We ran RPBE on diffusion of the Sc vacancy along the coincidence interface of Al3Sc(111) with N-terminated wurtzite AlN(000-1) (matched at 4:13 surface cells, rotated by 13.9°, AlN strained by 3.2% and 3.2%) (remark: the same calculation in r2SCAN missed its lab check; an idealized interface) and found that its segregation energy of the defect from the Al3Sc lattice interior (negative = trapped at the boundary) is -0.69 eV.
We ran DFT-r2SCAN on diffusion of the pair of substitutional S and a vacancy on Al sites along the coincidence interface of Al3Sc(111) with O-terminated α-quartz SiO2(0001) (3:4 coincidence cell, rotation angle 30°, SiO2 strained by 1.7% and 1.7%) (remark: this method missed its lab check; an idealized interface; a lower structure may exist) and found that its segregation energy of the defect from the Al3Sc lattice interior (negative = trapped at the boundary) is -4.16 eV.
When diffusion of the pair of substitutional Mg and a vacancy on Al sites along the Σ5 (210)[001] symmetric tilt grain boundary in L12 Al3Sc is calculated with DFT-r2SCAN (remark: not checked against measurements), the segregation energy of the defect from the Al3Sc lattice interior (negative = trapped at the boundary) is -1.08 eV.
When diffusion of the Al self-interstitial along the coincidence interface of Al3Sc(111) with Ru(0001) (3:13 coincidence cell, rotation angle 16.1°, Ru strained by 2.7% and 2.7%) is calculated with DFT-PBEsol (remark: the same calculation in r2SCAN missed its lab check; an idealized interface; may depend on the cell's width; metastable, as the host can rebuild around the defect), the segregation energy of the defect from the Al3Sc lattice interior (negative = trapped at the boundary) is -1.65 eV.
We ran DFT-PBEsol on diffusion of the pair of substitutional Ti and a vacancy on Al sites along the coincidence interface of Al3Sc(111) with Ti-terminated TiN(111) (1:4 coincidence cell, rotation angle 0°, TiN strained by -3.4% and -3.4%) (remark: the same calculation in r2SCAN missed its lab check; an idealized interface; not relaxed in its magnetic state) and found that its segregation energy of the defect from the Al3Sc lattice interior (negative = trapped at the boundary) is 0.22 eV.
When diffusion of the interstitial H along the coincidence interface of Al3Sc(111) with Si-terminated 3C-SiC(111) (4:13 coincidence cell, rotation angle 13.9°, SiC strained by 4.1% and 4.1%) is calculated with DFT-PBEsol (remark: the same calculation in r2SCAN missed its lab check; an idealized interface), the segregation energy of the defect from the Al3Sc lattice interior (negative = trapped at the boundary) is -0.74 eV.